DFT results

r2SCAN meta-GGA predicts that V2Cr2C3 (C2/m) has a formation energy from the elements of -0.31 eV per atom.
the study of adsorption in HSE06+D4 (starting from r2SCAN's structures) gives the (110) surface of Ta2TcOs (Fm-3m) a H adsorption energy (HSE06+D4) of -1.22 eV.
HSE06 hybrid DFT predicts that tetragonal Zn₄Se₃S (I4̄2m) has a magnetic moment of 0.00 Bohr magnetons per atom.
r2SCAN meta-GGA gives the (321) surface of tetragonal LiAl₁₂ (I4/mmm) a specific surface energy of 0.85 J/m^2.